{"formula": "monoclinic ZrO2", "sg": "P21/c", "case": "N on O's site next to interstitial F, charge -1, spin 1/2, on the O site with 3 Zr at a mean 2.09 Å, about C1 symmetry, nucleus: Zr with 7 O at 2.05 to 2.29 Å, 4.4 Å from the atom with the most spin", "xc": "PBEsol on HSE06 geometries", "remark": "this charge is never the stable one", "⁹¹Zr quadrupole coupling constant CQ [MHz]": -28.9, "Voronoi spin population of the atom [electrons]": 0.006}